[r2SCAN molecular dynamics] boron nitride, recoiling B atom, h-BN structure, bonded to 3 N, 192-atom cell, 0 K, r2SCAN+rVV10 lattice parameters, PKA direction [1 -0.49 -0.51 -0.02] in four-index notation, 31° off-bond, 0.1 Å impact parameter on the B atom 2.5 Å ahead, individual trajectory, recoil energy 67.5 eV: time of the highest potential energy = 24.7 fs, distance of the struck atom from its site (at the highest potential energy) = 1.86 Å, closest B-B approach in the cell = 1.12 Å, closest B-N approach in the cell = 0.87 Å, closest N-N approach in the cell = 1.26 Å